An O atom (neighbours Ga at 1.83 Å (which has 4 O), Ga at 1.86 Å (3 O), In at 2.22 Å (6 O); 3.11 Å from the defect) at an O vacancy (charge +1; the missing O was bonded to 2 In and 1 Ga; nearest metals In at 2.4 Å, In at 2.5 Å, Ga at 3.1 Å, Ga at 3.1 Å and In at 3.5 Å) in a-InGaZnO4 at a low density of 5.24 g/cm³ was studied in LAK on r2SCAN geometries (remark: a learned potential made the glass; this form is never the stable one in HSE06), where its s-projected atomic spin population (PAW sphere) equals 0.006 electrons and its spin-up minus spin-down p occupancy of the atom's PAW sphere equals 0.056 electrons.